a (100)-oriented AlCa₂F₈ surface (C2/m) (8.8 Å film) was studied in DFT-LDA, where its electron work function equals 7.92 eV. Within optPBE-vdW, neutral iron on the iridium site in Ga₂ZnIr₄Fe (P4/mmm) (32-atom cell, from the pure elements) (remark: doubtful: it includes the strain energy of another functional's geometry) is found to have a defect formation enthalpy ΔHf of 0.28 eV. Within SevenNet-0 (machine-learned potential), a (100)-oriented AgAuMn surface (I4mm) (8.3 Å film) is found to have a specific surface energy of 1.12 J/m2. A neutral Bi vacancy (next to 6 Au and 1 Ge) in Au4GeBi2 (P21/m) (28-atom cell, from the pure elements) was studied in r2SCAN meta-GGA (remark: doubtful: it includes the strain energy of another functional's geometry), where its defect formation enthalpy ΔHf equals 0.40 eV. Al₂RbKAs₂O (P-1) was studied in PBEsol+D3(BJ) (remark: doubtful), where its orientationally averaged effective hole mass (harmonic average) equals 0.412 m_0. Al₂Ni₃Co₂ (C2/m) was studied in PET-OMat-S (machine-learned potential), where its bulk modulus B equals 171 GPa. Ir₆Hf₃ScY₂ (Immm) was studied in DFT (PBEsol), where its E_f equals -0.82 eV atom⁻¹. Within SCAN0, the neutral sulfur vacancy (site 5 of 5) in Cd₆S₅Te (Cm) (36-atom cell) is found to have a calculated largest energy gap near the Fermi level of 2.650 eV and a calculated energy separation between the highest filled and lowest empty states of 2.650 eV. A bromine substitutional on selenium in AlGaCu₂Se₄ (I-42m) (1 in 16) was studied in HSE06 hybrid DFT, where its calculated energy separation between the highest filled and lowest empty states equals 0.000 eV. Within PET-MAD-S 1.6 (machine-learned potential), RuBaPF (P4/nmm) is found to have a volume of 19.6 Å³ per atom. The neutral arsenic vacancy (site 6 of 7) in Al₅Ga₃As₇Sb (Cm) (32-atom cell, from the pure elements) was studied in PET-OMat-S+D3(BJ) (machine-learned potential), where its defect formation enthalpy ΔHf equals 3.37 eV. A bismuth substitutional on magnesium in B8 magnesium telluride (1 in 24) was studied in r2SCAN meta-GGA, where its lattice parameter a equals 4.222 angstrom, its lattice constant c equals 6.934 angstrom, its ⟨dNN⟩ (dopant site, 6-fold coordination) equals 3.099 angstrom and its volumetric strain based on volume per atom equals 1.683 %. Within MACE-MPA-0 (machine-learned potential), a silicon substitutional on oxygen (5-fold site) in orthorhombic cadmium stannate (1 in 16) is found to have a substitutional energy of 5.46 eV. a (100)-oriented Ga₄NPAs₂ surface (I-42m) (10.6 Å film) was studied in HISS, where its calculated E_gap equals 0.96 eV. Pd₆LaTe₂ (I4mm) was studied in HSE06 hybrid DFT (remark: doubtful: it includes the strain energy of another functional's geometry), where its E_f equals -0.72 eV atom⁻¹. Within DFT (PBEsol), AlGa₂InO₆ (R-3) is found to have an E_f of -2.06 eV atom⁻¹.